## CrSi2-type HfSn2
r²SCAN+rVV10, for the best-conducting or the mean polarisation results
remark: above a zero of ε1 at 0.92 eV that is too damped to count
energy of the lowest plasmon for the best-conducting or the mean polarisation: 14.94 eV

## B2 CoGa
r²SCAN, for the best-conducting or the mean polarisation results
remark: above a zero of ε1 at 1.49 eV that is too damped to count
energy of the lowest plasmon for the best-conducting or the mean polarisation: 19.69 eV

## Np2C3 (I-43d, no. 220)
r²SCAN, for the best-conducting or the mean polarisation results
remark: above a zero of ε1 at 2.25 eV that is too damped to count
energy of the lowest plasmon for the best-conducting or the mean polarisation: 16.26 eV

## HfGe2 (Cmcm, no. 63)
r²SCAN+rVV10, for the best-conducting or the mean polarisation results
remark: above a zero of ε1 at 0.93 eV that is too damped to count
energy of the lowest plasmon for the best-conducting or the mean polarisation: 18.50 eV

## Pt2GaSb (Pmn21, no. 31)
r²SCAN+rVV10, for the best-conducting or the mean polarisation results
remark: above a zero of ε1 at 0.74 eV that is too damped to count
energy of the lowest plasmon for the best-conducting or the mean polarisation: 16.86 eV